[r²SCAN+rVV10//rev-vdW-DF2] CH₃ + O → CH₂ + OH reaction with all species adsorbed on Mo(321) (remark: not checked against measurements): reaction energy (each species adsorbed separately) = 0.69 eV